DFT results

compound  symmetry  system  method  remark  result
SrLa<sub>2</sub>F<sub>8</sub>  C2/m, No. 12  -  vdW-DF-cx  -  average volume per atom 15 Å^3/atom
Al<sub>2</sub>B<sub>3</sub>N<sub>4</sub>Sb  Imm2, No. 44  -  hybrid DFT (HSE06)  -  calculated energy gap 0.0 eV
WAl<sub>2</sub>  Cmcm, No. 63  3 GPa  DFT (r2SCAN)  -  calculated energy gap 0.0 eV
PtNiAgAl<sub>3</sub>  P4mm, No. 99  -  MACE-MPA-0 (machine-learned potential)  doubtful: it relaxed to a cell whose proportions differ from the given one's by over 8%; without LO-TO splitting  highest Γ-point phonon frequency 315 cm^-1
MoCo<sub>3</sub>  Pm-3m, No. 221  -  optB86b-vdW  -  average DOS within approximately ±0.4 eV of the Fermi level 0.993 states/eV per atom; electron spin polarization in an energy window around E<sub>F</sub> -1.10 %; largest atomic spin magnetic moment 0.181 μB
ordered Hf<sub>0.75</sub>Ti<sub>0.25</sub>P  P3m1, No. 156  -  MACE-MPA-0 (machine-learned potential)  -  C<sub>44</sub> 131.0 GPa; Poisson's ratio (Hill) 0.232; longitudinal wave speed c<sub>L</sub> in a polycrystal 5.298 km/s; transverse wave speed c<sub>T</sub> in a polycrystalline solid 3.130 km/s; Debye temperature Θ<sub>D</sub> from the average sound velocity 399.4 K
BeZnSe2  P3m1  -1.5% uniaxial strain along [0001]  OFR2  -  E<sub>strain</sub> 2.041 meV/atom; uniaxial stress σ (positive in tension) -2.130 GPa
Pd<sub>4</sub>CuGaP  P4/mmm, No. 123  -  DFT (PBEsol)  -  bulk elastic modulus 184 GPa
RaS<sub>2</sub>  C2/c, No. 15  -  AM05  -  average volume per atom 31 Å^3/atom
NiCu<sub>4</sub>Sn  F-43m, No. 216  -  DFT-LDA  -  average DOS within approximately ±0.2 eV of the Fermi level 0.576 states/eV per atom
HfPtGe<sub>2</sub>  P4/nmm, No. 129  fixed HfCoGe<sub>2</sub> cell  DFT (PBEsol)  without LO-TO splitting  highest Γ-point phonon frequency 251 cm^-1
BaRu<sub>2</sub>AsP  I4mm, No. 107  -  DFT (r2SCAN)  -  mass density 7.148 g/cc; average nearest-neighbour interatomic distance 2.559 angstrom; cell length a 4.090 angstrom; unit-cell edge length c 12.37 angstrom; mean Ru-site bond distance (CN = 4) 2.365 angstrom
In<sub>2</sub>AlP<sub>2</sub>As  P3m1, No. 156  under biaxial strain of +0.5% in the (0001) plane  hybrid DFT (HSE06)  -  calculated energy gap 1.8 eV
AgBS<sub>2</sub>  C2/m, No. 12  -  DFT (r2SCAN)  -  average distance from the S site to its first coordination shell 1.946 angstrom
MgSnHg2S4  Cm  -  SevenNet-l3i5 (machine-learned potential)  without LO-TO splitting  highest Γ-point phonon frequency 303 cm^-1
Be3Hg5S6Se2  P3m1  -  MACE-MPA-0 (machine-learned potential)  -  lowest zone-centre optic mode frequency (negative when imaginary) 14.75 cm^-1